Compound & Space group & Method & Result \\
\hline
MgAgGa$_3$ & P2$_1$/m & r2SCAN meta-GGA & E$_f$ -0.05 eV atom⁻¹ \\
MnIn2TeO8 & Cmmm & r²SCAN+U & stiffness coefficient c$_{44}$ 57.2 GPa; stiffness coefficient c$_{55}$ 126 GPa; stiffness coefficient c$_{66}$ 28.0 GPa \\
NaCa2RhO4 & Cmmm & HSE06 hybrid DFT & calculated band gap E$_g$ 2.73 eV \\
MgCrB$_4$ & Pbam & r2SCAN meta-GGA & mean Cr spin magnetic moment including the spin polarization it induces 1.97 μ_B \\